Calculated properties

- YNi2Ir3 (space group P6/mmm): r2SCAN meta-GGA unscreened plasma energy of free electrons 4.94 eV, least unscreened plasma energy over polarisations 4.37 eV, lowest plasmon 15.07 eV, plasmonic quality −ε1/ε2 at 633 nm 0.42, sunlight absorbed by an opaque piece 31 %, daylight through a 10 nm film 16 %